Calculated properties

## InMnNO (Pmc2<sub>1</sub>, No. 26)
MACE-MPA-0 (machine-learned potential) results
remark: not the ground state
cell volume per atom: 15.4 A^3/atom

## GdCoSi (P4/nmm)
r2SCAN+SOC results
mean density of states in a window of roughly ±0.2 eV centred on E<sub>F</sub>: 0.576 states/eV per atom
maximum site-projected spin moment: 6.902 μ_B
largest absolute orbital contribution to an atom's magnetic moment: 0.015 μ_B